DFT results

- TaSi$_2$ [P6$_2$22], unsupported nanowire of diameter 0.45 nm with its axis along [10$\bar{1}$0], made, 9 atoms per unit cell, composition Ta$_3$Si$_6$: PBEsol + non-self-consistent spin-orbit coupling on rescaled r2SCAN geometries (remark: partly reconstructed from the ideal cut) N(E$_F$) 0.691 states/(eV atom)